DFT results

BEEF-vdW gives the tetragonal Au2AgZn(110) surface (P4/mmm) (8.3 Å film) an electron work function of 4.7 eV.

HSE06 hybrid DFT gives a (10-10)-oriented slab of Mn3Cu4Ge2 (about 12 Å thick (on the ordered crystal's own axes), with Au for the outermost Cu) an electron work function of 4.4 eV.

r²SCAN+SOC gives the (001) surface of ZrPtGe (Pnma) (15.3 Å film) an electron work function of 4.1 eV.

r²SCAN+D3(BJ) predicts that the orthorhombic GeSiCSn(010) surface (Pmm2) (13.2 Å film) has an electron work function of 4.3 eV.

BEEF-vdW predicts that the L21 ZrNi2Sn(110) surface (11.0 Å film) has an electron work function of 4.3 eV.

DFT-LDA predicts that a sheet of Be2H3BO5 (P1) (2 layers) (remark: doubtful) has an electron work function of 2.5 eV.

r2SCAN meta-GGA gives the hexagonal TaMoN2(11-20) surface (P-6m2) (7.2 Å film) an electron work function of 3.8 eV.

DFT (PBEsol) gives the rhombohedral Ca4PdAu2Ag(11-20) surface (R-3m) (5.0 Å film) (remark: doubtful) an electron work function of 2.6 eV.

HSE06 hybrid DFT predicts that the (11-20) surface of ZrCuSn (P-6m2) (6.6 Å film) has an electron work function of 4.1 eV.

BEEF-vdW predicts that the tetragonal VSnO4(100) surface (I41md) (9.8 Å film) has an electron work function of 5.4 eV.

r2SCAN meta-GGA predicts that the tetragonal Sr5Au4Ge(101) surface (P4/mmm) (11.0 Å film) has an electron work function of 3.2 eV.

HSE06 hybrid DFT gives the (001) surface of Ag4Cu (Cmcm) (4.0 Å film) an electron work function of 4.3 eV.

MS-B86bl gives the hexagonal ZrZn3(0001) surface (P63/mmc) (8.6 Å film) an electron work function of 3.7 eV.

r2SCAN meta-GGA gives the tetragonal La2Pd2Sn(100) surface (P4/mbm) (7.8 Å film) an electron work function of 2.6 eV.

r2SCAN meta-GGA predicts that the monoclinic LaCrOSe2(010) surface (C2/m) (5.8 Å film) has an electron work function of 3.5 eV.

r²SCAN+SOC predicts that Sb substituting for As (site 1 of 2) in a sheet of As3Se4 (1 in 12) has an electron work function of 4.5 eV.

HSE06 hybrid DFT gives the (001) surface of Mg3Pd3Ga2 (Cmcm) (6.5 Å film) an electron work function of 4.3 eV.

HSE06 hybrid DFT gives a (010) film of Ni5Si (about 11 Å thick, with Cu for the outermost Ni) an electron work function of 4.2 eV.

DFT (PBEsol) gives the tetragonal ScAuAg(110) surface (I4mm) (7.4 Å film) an electron work function of 4.2 eV.

HSE06 hybrid DFT predicts that a (110) film of IrNiCuAl (about 8 Å thick, with Co for the outermost Al) (remark: doubtful) has an electron work function of 4.6 eV.

EV93 predicts that the (100) surface of MgLaRhGe2 (I-4m2) (12.5 Å film) has an electron work function of 3.2 eV.

r2SCAN meta-GGA gives the orthorhombic MnIr5(010) surface (Cmmm) (22.7 Å film) (remark: doubtful) an electron work function of 5.3 eV.

r2SCAN meta-GGA gives the rhombohedral TiVC(11-20) surface (R3m) (6.0 Å film) an electron work function of 3.2 eV.

r²SCAN+SOC gives the tetragonal Sc2ZrPd(110) surface (P4/mmm) (9.3 Å film) an electron work function of 3.5 eV.

HSE06 hybrid DFT gives the rhombohedral Mo2GaC(11-20) surface (R3m) (4.5 Å film) an electron work function of 4.1 eV.

DFT (PBEsol) gives the (100) surface of Ba2SnBi2 (P4/mbm) (8.4 Å film) an electron work function of 2.6 eV.

r²SCAN+SOC predicts that the tetragonal V4Pt5Au(110) surface (P4/mmm) (3.8 Å film) has an electron work function of 4.9 eV.

vdW-DF-cx gives the orthorhombic Hf2TaMoSi2(010) surface (Pmc21) (16.5 Å film) an electron work function of 3.8 eV.

r2SCAN meta-GGA predicts that the orthorhombic BaHg2(110) surface (Imma) (4.3 Å film) has an electron work function of 2.6 eV.

rev-vdW-DF2 gives the (110) surface of RuCuAl2 (Fm-3m) (4.2 Å film) an electron work function of 4.6 eV.

DFT (PBEsol) gives the monoclinic V5Mo(010) surface (C2/m) (8.5 Å film) an electron work function of 4.8 eV.

DFT (PBEsol) gives the tetragonal YRh3P(100) surface (I4mm) (5.9 Å film) an electron work function of 4.3 eV.